{"compound": "(001)-oriented Co4GaSe8 surface", "space_group": "F-43m, cubic", "system": "5.0 Å slab", "method": "DFT (PBEsol)", "electronic density of states near the Fermi level (within about 0.2 eV) [states/eV per atom]": 0.823}
{"compound": "MnAgAl2", "space_group": "P4/mmm, tetragonal", "system": "neutral manganese antisite on the silver site, 32-atom cell, μi = μi(pure element)", "method": "vdW-DF2", "remark": "doubtful: it includes the strain energy of another functional's geometry", "formation enthalpy [eV]": -0.32}
{"compound": "RbSnCl3 (rubidium trichlorostannate)", "space_group": "R-3, rhombohedral", "system": "thallium substituting for tin, doped with 12.5% thallium", "method": "DD-r2SCANH", "calculated maximum gap around the Fermi energy [eV]": 4.612, "calculated E_gap (HOMO-LUMO) [eV]": 0.971, "M_tot per cell [Bohr magnetons]": 1, "maximum site-projected spin moment [Bohr magnetons]": 0.074}
{"compound": "(110)-oriented Ti3Ir surface", "space_group": "Fm-3m, cubic", "system": "6.6 Å slab", "method": "DFT (r2SCAN)", "WF [eV]": 4.24}